DFT results

| crystal | case | functional | remark | result |
|---|---|---|---|---|
| (2×1) phase of H-capped Si(001) | reaction Si(SiH3)4(g) + H* → Si(SiH3)3* + SiH4(g) (exchange with a surface group; the two bonds swap partners) at a surface Si atom, 2.36 nm² supercell | r2SCAN+rVV10 | its k-points omit Γ, so the gap may be too wide | calculated energy gap of the unreacted thin slab including surface states 1.97 eV; calculated electronic gap of the thin slab model with its surface states in the TS structure 1.55 eV; calculated final-state band gap Eg of the thin slab (with surface states, without any gas-phase product) 1.97 eV |
| a-SiO2 at a surface coverage of 4.1 OH/nm² | reaction O-H* + O-Al(acac)2* → (O)2Al(acac)* + Hacac (later ligand exchange; following O-H* + Al(acac)3 → O-Al(acac)2* + Hacac; the grafted Al is bonded to one O of the surface), 1.45 nm² supercell | r2SCAN+rVV10 | may be largely strain; one patch of a glass that a learned potential made | calculated final-state band gap Eg of the thin slab (with surface states, without any gas-phase product) 3.82 eV |
| β-Si3N4(0001) with 6.0 NH2 and 6.0 NH per nm² | etch step (*N)2SiF2 + PF5(g) → (*N)SiF3 + *N(PF4) (PF5 breaking the Si-N back bond; once the site has reacted with 1 HF; the site also has a dative bond to *NH2), 1.50 nm² cell | HSE06-D3(BJ)//r2SCAN+rVV10 | - | calculated E_gap (thin slab, incl. surface states, before reaction) 4.40 eV; E_HOMO − E_vac of the slab before reaction -5.19 eV; LUMO level of the slab before the etch step (E_vac = 0) -0.79 eV; calculated electronic gap of the thin product slab (surface states included, no gas-phase products present) 4.75 eV; highest occupied orbital energy ε_HOMO of the slab relative to E_vac (post-step, any volatile product removed) -5.77 eV; vacuum-aligned lowest unoccupied level of the product slab, free of gaseous products -1.01 eV |
| hydroxylated wz-ZnO(0001) at a bridging-OH density of 5.6 nm⁻² | reaction O-H* + BCl3 → O-BCl2* + HCl (first ligand exchange), 1.08 nm² supercell | HSE06-D3(BJ)//r2SCAN+rVV10 | the polar slab has an unscreened field | calculated energy gap of the unreacted thin slab including surface states 2.82 eV; E_HOMO − E_vac of the slab before the reaction step -4.97 eV; vacuum-aligned lowest empty level of the slab before the surface reaction -2.15 eV |
| InP(001)-2×4 mixed-dimer surface, clean | reaction As(CH3)3(g) → As(CH3)2* + CH3* (dissociative adsorption; As(CH3)2 goes to the P atom and CH3 to the In atom) at the two atoms of one dimer (bare In and bare P), 2.77 nm² supercell | HSE06-D3(BJ)//r2SCAN+rVV10 | its k-points omit Γ, so the gap may be too wide | calculated energy gap of the unreacted thin slab including surface states 1.69 eV; E_HOMO − E_vac of the slab before the reaction step -4.76 eV; vacuum-aligned lowest empty level of the slab before the surface reaction -3.08 eV; calculated electronic gap of the thin slab model with its surface states in the TS structure 1.31 eV; calculated post-reaction bandgap of the thin slab with surface states included and the products still adsorbed 1.70 eV |
| bare GaAs(110) | etch step (*As)2(*AsH)GaBr → the surface without it + GaBr(g) (GaBr leaving; once the site has reacted with 1 HBr), 1.35 nm² cell | HSE06-D3(BJ)//r2SCAN+rVV10 | its k-points omit Γ, so the gap may be too wide | calculated E_gap (thin slab, incl. surface states, before reaction) 2.05 eV; E_HOMO − E_vac of the slab before reaction -5.94 eV; LUMO level of the slab before the etch step (E_vac = 0) -3.89 eV; calculated electronic gap of the thin product slab (surface states included, no gas-phase products present) 1.75 eV; highest occupied orbital energy ε_HOMO of the slab relative to E_vac (post-step, any volatile product removed) -5.64 eV; vacuum-aligned lowest unoccupied level of the product slab, free of gaseous products -3.89 eV |
| clean (110) facet of In0.5Ga0.5As | etch step ClF3(g) → ClF (near the surface, with no covalent bond to it) + F (on 1 As) + F (on 1 In) (ClF3 breaking its Cl-F bond), 1.46 nm² surface cell | HSE06-D3(BJ)//r2SCAN+rVV10 | its k-points omit Γ, so the gap may be too wide; the alloy is an ordered stand-in | calculated E_gap (thin slab, incl. surface states, before reaction) 1.97 eV; E_HOMO − E_vac of the slab before reaction -5.54 eV; LUMO level of the slab before the etch step (E_vac = 0) -3.57 eV |
| Si0.5Ge0.5(100)-(2×1):Cl (one Cl per dimer atom) | etch step (*Ge)2SiCl2 + H(g) → (*Ge)SiHCl2 + *Ge• (H• breaking the Si-Ge back bond, from the Si side; once the site has reacted with 1 Cl2), starting coordination of one Si at the site: 2 Cl at 2.03, 2.09 Å + 2 Ge at 2.37, 2.43 Å, scissile bond 2.43 Å, A_cell = 1.22 nm² | r2SCAN+rVV10 | includes the strain of a crowded layer; its k-points omit Γ, so the gap may be too wide; one random arrangement of the alloy | calculated E_gap (thin slab, incl. surface states, before reaction) 1.47 eV; calculated bandgap of the thin slab with surface states in the adsorbed-product configuration 0.61 eV |
| In0.5Ga0.5P(001)-(2×2):H | reaction Zn(C2H5)2(g) + H* → ZnC2H5* + C2H6(g) (exchange with a surface group; the molecule's C atom bonds to the surface group's H atom, and the rest of the molecule stays on the surface) at a surface P atom, dimers each with one H adsorbed, cell 1.28 nm² | HSE06-D3(BJ)//r2SCAN+rVV10 | its k-points omit Γ, so the gap may be too wide; one random arrangement of the alloy | calculated energy gap of the unreacted thin slab including surface states 2.24 eV; E_HOMO − E_vac of the slab before the reaction step -5.36 eV; vacuum-aligned lowest empty level of the slab before the surface reaction -3.12 eV; calculated electronic gap of the thin slab model with its surface states in the TS structure 2.23 eV; calculated final-state band gap Eg of the thin slab (with surface states, without any gas-phase product) 2.18 eV; highest occupied orbital energy E_HOMO of the reacted slab (vacuum level at zero, any gaseous product desorbed) -5.09 eV |
| GeO2(110) (rutile, P4_2/mnm, clean surface) | etch step *OH + *OH → *O + H2O(g) (H2O forming from OH and a neighbouring OH; once the site has reacted with 2 HF), 1.07 nm² surface cell | HSE06-D3(BJ)//r2SCAN+rVV10 | sensitive to the slab's thickness | calculated thin-slab bandgap (transition state, surface states included) 3.56 eV; calculated electronic gap of the thin product slab (surface states included, no gas-phase products present) 3.47 eV; highest occupied orbital energy ε_HOMO of the slab relative to E_vac (post-step, any volatile product removed) -9.68 eV; vacuum-aligned lowest unoccupied level of the product slab, free of gaseous products -6.21 eV |
| fluorinated bixbyite-phase In2O3(111), surface F density 10.1 nm⁻² | etch step *InF4 + *O + HF(g) + H2O(g) → *InF4-F + *O-H + H2O(g) (HF splitting its H-F bond over InF4 and O, with H2O as the proton's relay), 1.78 nm² surface cell | HSE06-D3(BJ)//r2SCAN+rVV10 | one edge is a state of the slab's back; the surface has many forms, and lower ones may exist | calculated E_gap (thin slab, incl. surface states, before reaction) 2.50 eV; E_HOMO − E_vac of the slab before reaction -8.45 eV; LUMO level of the slab before the etch step (E_vac = 0) -5.96 eV |
| hydroxylated bixbyite Y2O3(111) bearing 3.1 bridging OH groups per nm² | reaction OH* + MeOH → OMe* + H2O (surface group's replacement), 1.94 nm² supercell | HSE06-D3(BJ)//r2SCAN+rVV10 | the product isn't quite the equation's | calculated final-state band gap Eg of the thin slab (with surface states, without any gas-phase product) 4.67 eV; highest occupied orbital energy E_HOMO of the reacted slab (vacuum level at zero, any gaseous product desorbed) -5.91 eV; lowest unoccupied energy level of the product slab with respect to vacuum, without any gaseous by-product -1.24 eV |
| amorphous Si2N2O with 1.7 NH2, 3.4 OH and 3.4 NH per nm² | etch step (*NH)2(*O)SiF + HF(g) → (*NH)2SiF2 + *OH (HF breaking the Si-O back bond, with a neighbouring group of the surface as the proton's relay), at the Si that starts bonded to F at 1.59, O at 1.64, N at 1.69 and N at 1.71 Å, whose 1.64 Å bond breaks, 1.18 nm² cell | HSE06-D3(BJ)//r2SCAN+rVV10 | its edge-sharing tetrahedra may be unusually reactive; one patch of a glass that a learned potential made; one site of one small amorphous model; the surface is metastable, as it has a lower form | calculated bandgap of the thin slab with surface states in the adsorbed-product configuration 5.26 eV |
| hydroxylated rutile SnO2(110), with 4.7 terminal OH and 4.7 bridging OH per nm² | reaction O-SnI3* + H2O → O-SnI2(OH)* + HI (co-reactant's ligand exchange; following O-H* + SnI4 → O-SnI3* + HI; the grafted Sn is bonded to one O and one OH of the surface), 1.29 nm² supercell | HSE06-D3(BJ)//r2SCAN+rVV10 | sensitive to the slab's thickness | calculated energy gap of the unreacted thin slab including surface states 1.64 eV; E_HOMO − E_vac of the slab before the reaction step -7.28 eV; vacuum-aligned lowest empty level of the slab before the surface reaction -5.64 eV; calculated final-state band gap Eg of the thin slab (with surface states, without any gas-phase product) 1.76 eV; highest occupied orbital energy E_HOMO of the reacted slab (vacuum level at zero, any gaseous product desorbed) -7.30 eV; lowest unoccupied energy level of the product slab with respect to vacuum, without any gaseous by-product -5.54 eV |
| AlN(10-10) with NH2 and H coadsorbed on all surface Al and N sites, respectively (one per site) | reaction N-H* + Ti(OiPr)4 → N-Ti(OiPr)3* + iPrOH (first ligand exchange), 0.93 nm² supercell | HSE06-D3(BJ)//r2SCAN+rVV10 | crowded by its periodic images | calculated electronic gap of the thin slab model with its surface states in the TS structure 4.77 eV |